HgMgTe4Zn2 (P3m1) was studied in MACE-MPA-0+D3(BJ) (machine-learned potential), where its enthalpy of formation equals -0.40 eV/atom.

Within r2SCAN, GaIn2Te3 (P-3m1) (biaxially strained by +1% in the (0001) plane) is found to have an electron-phonon resistivity at 300 K of 39.1 uOhm cm.

Within vdW-DF3-opt1, laitakarite (Bi4Se3) (biaxially strained by +3% in the (0001) plane) is found to have a ΔE vs. the undeformed cell of 10.65 meV per atom and an average in-plane stress (tensile positive) of 2.006 GPa.

La2MgO6Si (I4/m) was studied in HSE06, where its calculated direct gap Eg,dir equals 5.114 eV and its directional harmonic mean hole mass ⟨1/mh*⟩⁻¹ equals 1.409 m₀.

Within r2SCAN, GeSi5Sn2 (P3m1) is found to have an atomic volume of 23.9 Å³ per atom.

Within LDA, NaAlHf2O6 (R3) is found to have an atomic volume of 10.9 Å³ per atom.

In6Ir (P4/mmm) (biaxially strained by -2% in the (001) plane) was studied in r²SCAN+D3(BJ), where its atomic volume equals 23.2 Å³ per atom.

Within LDA, Ba2S6SnTi (Fm-3m) is found to have a Poisson's ratio (Voigt–Reuss–Hill average) of 0.292, a polycrystalline P-wave velocity of 5.203 km s⁻¹, a polycrystalline shear wave velocity of 2.818 km s⁻¹ and an elastic Debye temperature θD of 331.1 K.